Q: What does r2SCAN+SOC + Boltzmann transport with a constant relaxation time give for LaRuGe (space group P4/nmm) (r2SCAN structure) (remark: the same calculation in r2SCAN missed its lab check on Hall coefficients for a constant mean free path; a component's sign depends on the scattering that is assumed)?
A: The 295 K ordinary Hall coeff. (low field, B along a, − for electrons, + for holes) is -1.51 ×10⁻¹⁰ m³/C, the low-field ordinary R_H (295 K, H ∥ c) is 3.38 ×10⁻¹⁰ m³/C and the ordinary ⟨R_H⟩ (295 K, B → 0, orientation average) is 0.122 ×10⁻¹⁰ m³/C.